Computed values

Within r²SCAN+rVV10, red lead (Pb3O4) (Pbam) (+0.5% (001) biaxial strain) is found to have an effective mass of electrons of 0.53 m0.

Pb4MgSSe4 (I4/m) (+1% (001) biaxial strain, out-of-plane dimension fixed) was studied in GLLB-SC, where its effective mass of electrons equals 0.24 m0.

NbHfSrNaO6 (F-43m) (+3% (001) biaxial strain) was studied in DFT-PBEsol, where its effective mass of electrons equals 0.51 m0.

Al2Cd2S2Se3 (P-3m1) was studied in PBEsol+D3 (remark: doubtful), where its effective mass of electrons equals 0.15 m0.

RbCl2 (I4/mmm) (+3% biaxial strain in the (110) plane, other dimensions held) was studied in AM05, where its effective mass of electrons equals 1.45 m0.

MgZn3SeTe3 (P3m1) was studied in PBEsol+D3(BJ), where its effective mass of electrons equals 0.11 m0.

Within DFT-r2SCAN, Ni2TiO4 (Fd-3m) is found to have an effective mass of electrons of 2.19 m0.

GaAuClBr3 (P1) was studied in PBEsol+D3, where its effective mass of electrons equals 0.48 m0.

Pb2Sn2GeSTe4 (Imm2) (-0.5% (001) biaxial strain) was studied in DFT-r2SCAN (remark: doubtful), where its effective mass of electrons equals 0.17 m0.

Within DFT (LDA), K3SiH7 (P4/mbm) (remark: doubtful) is found to have an effective mass of electrons of 0.67 m0.

indium niobate (InNbO4) (P2/c) (+2% (001) biaxial strain, out-of-plane dimension fixed) was studied in MGGAC (remark: doubtful), where its effective mass of electrons equals 1.15 m0.

Within DFT-r2SCAN, KLaZr2O6 (Amm2) is found to have an effective mass of electrons of 0.73 m0.

PdCs2O2 (Immm) (keeping the Rb2PdO2 lattice) was studied in DFT-PBEsol, where its effective mass of electrons equals 0.95 m0.

C13H6F4O4Te (P212121) was studied in rVV10, where its effective mass of electrons equals 3.64 m0.

scheelite lanthanum niobate was studied in DFT-r2SCAN, where its effective mass of electrons equals 2.36 m0.

Ga3In2P4Sb (Cm) (-1.2% strain applied along the [010] axis) was studied in GAM, where its effective mass of electrons equals 0.09 m0.

Within TASK, K2TaNbO6 (Cm) (+1% uniaxial strain along [001]) (remark: doubtful) is found to have an effective mass of electrons of 0.69 m0.

cesium hexafluoroscandate (Cs3ScF6) (Fm-3m) was studied in DFT-r2SCAN, where its effective mass of electrons equals 0.47 m0.

Within DFT-PBEsol, BiScNa2Se2S2 (P2/m) (remark: doubtful) is found to have an effective mass of electrons of 0.71 m0.

Within DFT-PBEsol, Sc2LiNaS4 (P3m1) (-4.5% (0001) biaxial strain) is found to have an effective mass of electrons of 0.63 m0.

Within r²SCAN+D3(BJ), La2GeBr2 (P-3m1) ([1-100]–[11-20] shear strain: +1.12%) (remark: doubtful) is found to have an effective mass of electrons of 0.36 m0.

Within DFT-HSE06, Y2SrF8 (P4/mmm) is found to have an effective mass of electrons of 0.66 m0.

Within LDA+U, AlGaCu2O4 (P-3m1) is found to have an effective mass of electrons of 0.50 m0.

Te2O2SeS (Pm) (+1% (001) biaxial strain) was studied in DFT (LDA), where its effective mass of electrons equals 0.27 m0.

WZrSrO6 (P312) was studied in TASK, where its effective mass of electrons equals 3.02 m0.

AlZn3ScO6 (R3m) (at 4.5 GPa) was studied in DFT (LDA), where its effective mass of electrons equals 0.35 m0.

Within MS0, Ca4H6BrCl (C2/m) (-1.5% uniaxial strain along [010]) is found to have an effective mass of electrons of 0.68 m0.

FeN3O3Br (P63mc) (at 3 GPa) was studied in MGGAC (remark: doubtful), where its effective mass of electrons equals 4.95 m0.

PtZrS4 (P2/m) (+2% (100) biaxial strain) was studied in DFT (LDA), where its effective mass of electrons equals 0.44 m0.

Within DFT-r2SCAN, IrCoTa2Si2 (P-4m2) (remark: doubtful) is found to have an effective mass of electrons of 0.27 m0.

Within mTASK, HgBe2CdTe4 (I-42m) is found to have an effective mass of electrons of 0.27 m0.

PtSrBr6 (R-3m) was studied in optB88-vdW (remark: doubtful), where its effective mass of electrons equals 0.26 m0.